With PET-MAD-S 1.6 (machine-learned potential), we obtain for In4PAsBiSb in Pm an E_form of -0.21 eV/atom.
Calculations on silver gallium sulfide in R-3m (+1.5% shear, axes [11-20] and [1-100]) with PBEsol+D3 (remark: doubtful) yield a hole eff. mass (directional harmonic avg.) of 0.573 m0.